DFT results

Compound, Space group, Case, Theory, Result
Y2Mn3Ni, R-3m, "double counting: fixed, bands: pbesol, kelvin: 600", "PBEsol+DMFT at 600 K with a fixed double counting, paramagnetic", paramagnet's gap by DMFT 0.0 eV; paramagnet's largest lasting local moment along one axis by DMFT 3.20 μB; largest instantaneous local moment along one axis by DMFT 3.42 μB
ReWB2, I41md, -, r2SCAN meta-GGA, shear modulus 151 GPa; Young's modulus 399 GPa
Cr4Ge3, C2/m, -, r2SCAN meta-GGA, energy of formation 0.35 eV/atom
skutterudite-type FeAs3, -, (100) facet, r2SCAN meta-GGA, work function 4.90 eV